KSe3I (R3m, No. 160); GGA-PBEsol; density 3.669 g/cm^3; average nearest-neighbor distance 2.758 Å; a 7.849 Å; c-axis length 10.25 Å; d_avg (Se site to first-shell neighbours) 2.438 Å
Sc3GaN4 (R-3m); GGA-PBEsol; density 5.056 g/cm^3; average nearest-neighbor distance 2.195 Å; a 3.133 Å; c-axis length 30.21 Å; average distance from the Ga site to its 6 nearest neighbors 2.159 Å
Mg3AlGaO6 (R3m, No. 160); GGA-PBEsol; density 3.690 g/cm^3; average nearest-neighbor distance 1.941 Å; a 3.189 Å; c-axis length 40.71 Å; average distance from the Al site to its 6 nearest neighbors 2.051 Å
NbReS4 (P-6m2, No. 187); PBE+D3(BJ); density 6.357 g/cm^3; average nearest-neighbor distance 2.425 Å; a 3.255 Å; c-axis length 11.59 Å; average distance from the Re site to its 6 nearest neighbors 2.395 Å
PtPbCSn (P3m1, No. 156); rev-vdW-DF2; density 10.43 g/cm^3; average nearest-neighbor distance 2.374 Å; a 3.654 Å; c-axis length 14.68 Å; d_avg (Pt site to first-shell neighbours) 2.658 Å
ordered VGe0.5Si1.5 (C2, No. 5); r²SCAN; density 5.507 g/cm^3; average nearest-neighbor distance 2.478 Å; a 4.570 Å; b-axis lattice constant 8.102 Å; c-axis length 4.791 Å; interaxial angle β in the conventional cell 118.4 °
W4Mo3N7 (P3m1); r²SCAN; density 13.02 g/cm^3; average nearest-neighbor distance 2.172 Å; a 2.863 Å; c-axis length 20.14 Å
Ta2CSi (R-3m, No. 166); GGA-PBE; density 11.78 g/cm^3; average nearest-neighbor distance 2.329 Å; a 3.144 Å; c-axis length 19.86 Å; average distance from the Ta site to its 3 nearest neighbors 2.178 Å